At the r2SCAN level, substitutional Ga on the Si site near the interface of Si3N4 on the polar faces of GaN (1.7 Å into the amorphous Si3N4 from interface 1, the Ga face, (0001), of GaN against Si3N4, at a site bonded to 4 N) (remark: one site in one model; shallow levels aren't counted) shows an equilibrium charge state with E_F = E_VBM of GaN of 0.00 e and a stable charge state for the Fermi level at the GaN conduction band minimum of -1 e.

At the HSE06 level, an Al vacancy near the interface of pseudomorphic Al0.25Ga0.75N on GaN(0001) (3.5 Å into the Al0.25Ga0.75N from interface 2, the N face, (000-1), of GaN against Al0.25Ga0.75N, at a site bonded to 4 N) (remark: one site in one model; shallow levels aren't counted; the defect moves or rebonds away from this site) shows an equilibrium charge state with E_F = E_VBM of GaN of 4 e and a stable charge state for the Fermi level at the GaN conduction band minimum of -3 e.